Calculated properties

Q: What does r²SCAN-D4/SMD//B3LYP-D4 give for Si–O bond cleavage in Si(OH)F2-OSiH3 (SiO2 cluster model) by HF2⁻ and NH4⁺ in aqueous solution (reactants plus 3 explicit H2O, preformed etchant complex conc. 1 M, associative mechanism) (remark: this method missed its lab check; in ωB97M-V/SMD it lies below a neighboring minimum, so is no barrier from that side)?
A: The relative free energy of TS3 (2 H transfers, 25 °C, isolated reactants = 0) is -6.3 kJ/mol and the ΔG(TS4) vs. separated reactants (H transfer, 25 °C) is -5.3 kJ/mol.

Task: estimate the r²SCAN ΔSCF on r²SCAN+rVV10 geometries result for a B atom (bonded to 3 Cl, and to Ir of the surface) of intact adsorbed BCl3 on clean (111) surface of iridium (coverage 0.98 × 10¹⁴ cm⁻²) (remark: not checked against measurements; at best metastable, as a reacted form is lower).
Answer: B 1s binding energy shift relative to B bonded to 3 Cl in gas-phase BCl3, with the work function of the adsorbate-free surface added -3.62 eV, initial-state B 1s binding energy shift (vs. B bound to 3 Cl in gaseous BCl3, work function of the adsorbate-free surface added) -0.54 eV and final-state (FS) term of the B 1s CLS (ref. B bound to 3 Cl in BCl3 gas, adsorbate-free surface WF added) -3.08 eV

Task: estimate the r²SCAN+rVV10 result for 1L-MoSe2 on 1L-WSe2 (antiparallel, AbA CbC) (site order bottom to top, uppercase = anion, coherently strained layers, symmetric double-gate doping, Tel = 300 K, fixed ions) (remark: not checked against measurements).
Answer: carrier fraction in layer 1 (counted from the bottom) at 0.3×10¹³ cm⁻² electron doping 0.01, carrier fraction in layer 2 (counted from the bottom) at 0.3×10¹³ cm⁻² electron doping 0.99, carrier fraction in layer 1 (counted from the bottom) at 1×10¹³ cm⁻² electron doping 0.03, carrier fraction in layer 2 (counted from the bottom) at 1×10¹³ cm⁻² electron doping 0.97, carrier fraction in layer 1 (counted from the bottom) at 3×10¹³ cm⁻² electron doping 0.17 and carrier fraction in layer 2 (counted from the bottom) at 3×10¹³ cm⁻² electron doping 0.83

Task: estimate the RPBE on rescaled r²SCAN geometries result for interstitial N (N_i) diffusion in scandium trialuminide [Pm-3m, cubic] (remark: not checked against measurements).
Answer: migration energy for three-dimensional diffusion excluding zero-point energy 0.92 eV and 3D diffusion barrier with r2SCAN zero-point correction 0.91 eV

Task: estimate the r2SCAN meta-GGA result for Sc at the (10-12)[1-210] symmetric tilt grain boundary in hcp Ru (substituting for Ru, 5.84 solute atoms per nm²).
Answer: nearest-neighbor Sc-Ru distance (shortest) 2.66 Å, minimum Sc-Sc distance 2.70 Å, net atomic charge of the Sc solute from Bader analysis 1.42 e and normal expansion relative to the clean grain boundary 0.24 Å

Task: estimate the DFT (PBEsol) result for tetragonal (P42/nmc) ZrO2 with Gd on 6.25% of the cation sites and compensating vacancies on 1.56% of the O sites (clamped to the polar phase's (001) plane at +2% biaxial strain, in its own lowest orientation, one quasi-random Zr30Gd2O63 cell) (remark: the same calculation in r2SCAN+rVV10 missed its lab check; the tetragonal cell is distorted, and is tetragonal only on average).
Answer: energy relative to the polar o-phase (Pca2_1) film 1.2 meV per formula unit

Task: estimate the r²SCAN ΔSCF on r²SCAN+rVV10 geometries result for an O atom (in ClMoO2; bonded to Mo, and to Hf of the surface; O-Mo 1.72 Å, O-surface Hf 2.29 Å) of the adsorbed product of the step MoO2Cl2 → MoO2Cl* + Cl* on bare (-111) surface of monoclinic HfO2 (coverage 0.76 × 10¹⁴ cm⁻²) (remark: not checked against measurements; the product may have lower forms).
Answer: O 1s XPS chemical shift referenced to the O atom bonded to Mo in the free MoO2Cl2 molecule -1.43 eV, initial-state part of BE(O 1s) − BE(1s of Mo-bonded O in MoO2Cl2 gas) 0.05 eV and screening contribution to the O 1s binding energy shift with respect to O bound to Mo in gaseous MoO2Cl2 -1.48 eV

Q: What does HISS give for a C DB backed by three Si atoms near the interface of SiO2 with the polar faces of 4H-SiC, interface model 3 (4H-SiC(000-1) C-face/SiO2, interface no. 2, 0.9 Å on the semiconductor side) (remark: one site in one model; the same calculation in HSE06 failed its lab check)?
A: The 0/-1 trap level above the valence band edge of 4H-SiC is 2.24 eV.

Q: What does r²SCAN+rVV10 give for Pca2₁ Hf0.5Zr0.5O2 with 6.25% Ga on cation sites, compensated by vacancies on 1.56% of O sites ((001)-oriented film, ε = +1% (biaxial), one Hf15Zr15Ga2O63 special quasirandom structure, monodomain, x1 along the long cell axis, x3 along P referenced to fluorite) (remark: not checked against measurements)?
A: The elastic stiffness constant C11 is 291 GPa, the elastic stiffness constant C22 is 377 GPa, the elastic stiffness constant C33 is 380 GPa, the elastic stiffness constant C23 is 124 GPa, the elastic stiffness constant C13 is 91 GPa and the elastic stiffness constant C12 is 103 GPa.

Task: estimate the HSE06 hybrid DFT result for F on O's site in amorphous InGaZnO4 (cooled at 270 K/ps) (at an O site originally bonded to Ga at 1.82 Å, In at 2.13 Å, In at 2.18 Å) (remark: a learned potential made the glass; not checked against measurements; one site in one model).
Answer: reaction energy for filling the oxygen vacancy with ½F2 (charge state 0 → +1, Fermi level at the CBM, negative if favorable) -4.36 eV and reaction energy for filling the oxygen vacancy with ½F2 (charge state +2 → +1, Fermi level at the CBM, negative if favorable) -4.67 eV

Task: estimate the PBEsol on r²SCAN geometries result for one impact of a neutral 25 eV Ar atom on bare Cu(111) slab (incident along the normal, on a line that passes 0.71 Å from Cu at the top and 1.90 Å from Cu at the top, slab at 0 K, at the moment of the greatest force on the projectile) (remark: not checked against measurements; one trajectory, not a mean).
Answer: potential energy referenced to the undisturbed surface and a distant projectile 13.22 eV

Q: What does DFT (PBEsol) give for Pca2₁ HfO2 with 3.12% Be on cation sites, compensated by vacancies on 1.56% of O sites ((001)-oriented film, ε = -2% (biaxial), one Hf31BeO63 special quasirandom structure, monodomain, x1 along the long cell axis, x3 along P referenced to fluorite) (remark: not checked against measurements)?
A: The piezoelectric modulus e33 is -1.10 C m⁻², the piezoelectric modulus e31 is -0.80 C m⁻², the piezoelectric modulus e32 is -1.56 C m⁻², the piezoelectric modulus e15 is 0.08 C m⁻² and the piezoelectric modulus e24 is 0.81 C m⁻².

Q: What does r2SCAN meta-GGA give for P on Si's site next to interstitial H in alpha-quartz SiO2 [P3221] (charge 0)?
A: The net atomic charge from Bader analysis for one O atom 4.9 Å from the center of the defect is -1.62 e.

Q: What does rev-vdW-DF2 give for (CH3)3CN/Mo(321) (in-plane cell area 1.67 nm²)?
A: The surface work function at 2.4 adsorbates/nm² is 3.55 eV, the mean Bader charge per adsorbate at 2.4 per nm² is -0.96 e, the surface work function at 3.0 adsorbates/nm² is 3.45 eV, the mean Bader charge per adsorbate at 3.0 per nm² is -0.94 e, the surface work function at 3.6 adsorbates/nm² is 3.39 eV and the mean Bader charge per adsorbate at 3.6 per nm² is -0.91 e.

Task: estimate the HSE06 on r²SCAN geometries result for an O atom (bonded to 3 Ga; 2.55 Å from the defect) at interstitial H (charge +1; as a hydroxyl; nearest metals Ga at 2.4 Å, Ga at 2.6 Å, Ga at 2.6 Å, Ga at 3.1 Å and Ga at 3.4 Å) in Ga2O3 in the amorphous phase (remark: such values missed their lab check; a learned potential made the glass; includes a lasting rearrangement of the glass).
Answer: ¹⁷O quadrupolar coupling constant C_Q 5.34 MHz

Q: What does HISS give for O_i in a-In-Ga-O (In:Ga = 2:1) (O_a–O_b peroxo species when q = 0, r(O_a–In) = 2.26, 2.35 Å, r(O_b–Ga) = 1.93 Å, r(O_b–In) = 2.21, 2.40 Å) (remark: a learned potential made the glass; not checked against measurements, and a related check on crystals missed; a single hole may be bound too weakly; one site in one model; includes a lasting rearrangement of the glass)?
A: The effective Hubbard correlation energy U of the defect is -0.25 eV.